First-principles data

clean Cu(110) surface after uptake of 8.4 H atoms/nm², 0.72 nm² cell by r²SCAN+rVV10 (remark: from a provisional projection) -> mean ICOHP of the intact Cu–Cu back bonds before modification, for surface Cu bonded to 1 H of the added atoms -0.88 eV, mean ICOHP per intact Cu–Cu back bond in the modified surface, surface Cu carrying 1 added H -0.80 eV